First-principles data

1. CuHf2Ge in P21/m, (110)-oriented surface, 9.0 Å film: HSEsol (remark: doubtful: it includes the strain energy of another functional's geometry) surface energy 2.39 J/m2
2. NaKO in Cmmm: PBEsol+D3 (remark: doubtful: it includes the strain energy of another functional's geometry) formation energy referenced to the P42/mnm phases of K2O and Na2O 13.08 meV atom⁻¹
3. LaInAl in P-6m2, (11-20) surface, 4.8 Å film: AM05 workfunction 3.42 eV
4. CuC4N2H4Cl2, cadmium incorporated on the copper sublattice (Cd_Cu) in a sheet, 1 in 4: DFT (PBEsol) (remark: doubtful: the cells may be in different spin or electronic states, so their differences needn't come from the stated change) ionisation energy 5.51 eV